{"formula": "phosphorus on the indium site near the Al₂O₃/InP(001) interface (In-terminated InP)", "case": "interface 1 (Al₂O₃ on the upper cation-terminated (001) face of InP), 3.0 Å into InP, bonded to 4 P", "xc": "HSE06 hybrid DFT", "remark": "one site in one model; a metastable level; includes a wider rearrangement of the stack; not converged with the cell's size; this method missed its lab check", "transition level above valence band of InP (+1/0) [eV]": 0.17, "transition level below conduction band of InP (+1/0) [eV]": 1.16, "transition level above valence band of amorphous Al2O3 (+1/0) [eV]": 1.91, "transition level below conduction band of amorphous Al2O3 (+1/0) [eV]": 3.53}
{"formula": "hydrogen loss from adsorbed CH₃CH₂I (CH₃CH₂I* → CH₃CHI* + H*) on the Ir(111) slab carrying 1.9 preadsorbed C5H4Me groups per nm²", "case": "A = 1.61 nm²", "xc": "harmonic transition-state theory on rev-vdW-DF2", "remark": "this method missed its lab check on clean surfaces' barriers; the barrier may be too high, as the path starts above the reactants' lowest state; any barrier to entering the layer is left out", "log10 of the reaction probability per collision from the gas (300 °C, if the layer doesn't block it)": -4.3}
{"formula": "the reaction ZrF2* + H* → ZrF* + HF* on Si-terminated ZrSi2(021) (axes c < a < b)", "xc": "harmonic transition-state theory on rev-vdW-DF2", "remark": "this method missed its lab check on barriers; the saddle is only one stage's, and another may be higher; DFT didn't follow the whole path", "log10 of the forward rate constant in s⁻¹ (200 °C, per site at unit coverages)": -8.7, "log10 of the forward rate constant in s⁻¹ (300 °C, per site at unit coverages)": -4.6, "log10 of the forward rate constant in s⁻¹ (400 °C, per site at unit coverages)": -1.8, "log10 of the backward rate constant in s⁻¹ (300 °C, per site at unit coverages)": 11.2}
{"formula": "solid Ti2(OiPr)4Cl4", "case": "crystalline molecular solid, P21/c symmetry, primitive-cell Z = 2", "xc": "r2SCAN-D4//rev-vdW-DF2", "remark": "the same calculation in rev-vdW-DF2 missed its lab check on differences between like compounds; melting and decomposition are ignored; this method overstates metal-organics' vapor pressures, on average over tenfold; a very soft mode may overstate the entropy and pressure", "log10 of the vapor pressure in Pa (-25 °C)": -0.9}
{"formula": "α-cristobalite SiO2(101) with 4.9 single silanols per nm²", "case": "reaction O-InMe2* + OH → O-InMe(OH)* + Me (ligand's substitution by a radical; following O-H* + InMe3 → O-InMe2* + CH4; the grafted In is bonded to one O and one OH of the surface), 1.63 nm² cell", "xc": "r2SCAN+rVV10", "remark": "an electron probably moves, or a bond changes, on adsorption; the surface has already gained unpaired spins", "zero-point correction to the adsorption energy before reaction [eV]": 0.05}
{"formula": "aq. reaction producing SiH₃(OH) + GeF₂Cl(OH) from HCl + GeF₂(OH)(OSiH₃)", "case": "1 mol dm⁻³ in pure water, undissociated forms, no explicit solvent", "xc": "LC-ωPBE-D3(BJ)/SMD//B3LYP-D4", "remark": "checked against only a few measurements", "Gibbs energy of reaction at 25 °C [kJ/mol]": -18.5}
{"formula": "m-ZrO₂ (-111) slab in vacuum (P21/c, 6 cation layers)", "case": "with 2 H2O taken up on each face, doped with 1 Ti for Zr per 44 Å² cell, dopants in the outermost cation layer", "xc": "r2SCAN+rVV10", "remark": "not checked against measurements", "mean change on doping in the bond vectors of cation layer 1 (counted from the face near the dopants) [Å]": 0.36, "mean change on doping in the bond vectors of cation layer 2 (counted from the face near the dopants) [Å]": 0.09, "mean change on doping in the bond vectors of cation layer 3 (counted from the face near the dopants) [Å]": 0.05, "mean change on doping in the bond vectors of cation layer 4 (counted from the face near the dopants) [Å]": 0.02, "mean change on doping in the bond vectors of cation layer 5 (counted from the face near the dopants) [Å]": 0.01, "mean change on doping in the bond vectors of cation layer 6 (counted from the face near the dopants) [Å]": 0.01}
{"formula": "reaction Ni(dmap)* + H* → Ni* + Hdmap* on Al-terminated NiAl(100)", "case": "Hdmap: 1-dimethylamino-2-propanol, dmap: 1-dimethylamino-2-propoxide", "xc": "optB88-vdW//rev-vdW-DF2", "remark": "this method puts whole depositions too far uphill", "reaction energy (each species adsorbed separately) [eV]": 1.86}
{"formula": "ordered Mg₀.₁₂₅Zn₀.₈₇₅Se", "sg": "F-43m, no. 216", "case": "substitutional potassium impurity at the magnesium site, alloy with an ordered atomic arrangement", "xc": "DD-RSH-CAM", "remark": "a charge may not be stable; this method missed its lab check on levels", "zero phonon line (electron capture at charge 0) [eV]": 2.22, "relaxation energy (electron capture at charge 0) [eV]": 0.29, "mean phonon energy (electron capture at charge 0) [meV]": 20, "classical barrier to nonradiative capture (electron capture at charge 0) [eV]": 3.28, "emission peak if radiative (electron capture at charge 0) [eV]": 1.94, "emission width at 300 K (electron capture at charge 0) [eV]": 0.29}
{"formula": "Sn_Zn with added H near the a-Al₂O₃/a-InGaZn₄O₇ interface", "case": "at a depth of 2.3 Å in amorphous InGaZn₄O₇ from interface 1", "xc": "HISS", "remark": "one site in one model; its depth differs with its charge; not checked against measurements", "binding energy (positive if bound) relative to a free H atom (Fermi level at the VBM of amorphous InGaZn4O7) [eV]": 5.15, "binding energy (positive if bound) relative to a free H atom (Fermi level at mid-gap of amorphous InGaZn4O7) [eV]": 3.46}
{"formula": "HfSiO4", "sg": "I41/amd", "case": "P on Si's site next to a vacancy of Hf, charge -3", "xc": "r2SCAN meta-GGA", "remark": "such values missed their lab check", "initial-state O 1s binding-energy shift from the perfect crystal (mean over 2 atoms 4.5 Å from the defect's centre) [eV]": -0.59}
{"formula": "pristine β-Si₃N₄(0001)", "case": "surface Si atom (bonded to 3 N, and to C and Mg of the adsorbate; 0.2 Å below the adsorbate-free surface's top heavy atom) beside reacted MgCp2 (split into C5H5Mg (on N and Si) and C5H5 (on Si)), at a coverage of 0.67/nm²", "xc": "HSE06 ΔSCF on r2SCAN+rVV10 geometries", "remark": "its lab check passed, but had no case like this; the surface is metastable, as it has a lower form; other products may be lower", "core-level Si 2p3/2 binding energy (from the vacuum level of the adsorbate-free surface, calibrated to one measured line) [eV]": 107.42, "core-level Si 2p3/2 binding-energy shift (relative to the substrate's own line) [eV]": 0.61}
{"formula": "OZn", "case": "silver-nitrogen pair (Ag_Zn–N_O), charge +1, spin 1/2, about Cs symmetry, nucleus: O with 4 Zn at 1.93 to 2.03 Å, 4.8 Å from the atom with the most spin", "xc": "HSE06 hybrid DFT", "remark": "this charge is never the stable one; the ground state is unsure", "isotropic ¹⁷O hyperfine coupling a [MHz]": 11.4, "axial ¹⁷O hyperfine coupling b (A∥ = a + 2b) [MHz]": 4.30, "quadrupole coupling eQVzz/h of ¹⁷O [MHz]": -1.57, "field-gradient asymmetry η": 0.53, "net spin on the atom (in its Voronoi cell) [electrons]": -0.026, "net s spin on the atom (in its PAW sphere) [electrons]": -0.002}
{"formula": "Cr_1 on clean TiC(100)", "xc": "rev-vdW-DF2", "remark": "the same calculation in r2SCAN+rVV10 missed its lab check on metal adatoms", "adsorption energy from the free atom (negative if bound) [eV]": -2.145}
{"formula": "the gas-phase dissociation NbCl5(NHMe2) → NbCl5 + HNMe2", "xc": "r2SCAN-D4//ωB97X-D3(BJ)", "remark": "not checked against measurements", "bond dissociation energy at 0 K [eV]": 1.13}
{"formula": "adsorbed MoO₂I₂ on Mo(321) with preadsorbed O at 10.8 atoms/nm²", "case": "A = 1.11 nm²", "xc": "rev-vdW-DF2", "remark": "this method missed its lab check on clean surfaces; the layer rearranges into a higher form than its reference, and a lower one may exist; it may split as it lands", "adsorption energy (negative if bound) [eV]": -3.54, "change in adsorption energy from the clean surface (positive if weaker) [eV]": 3.53}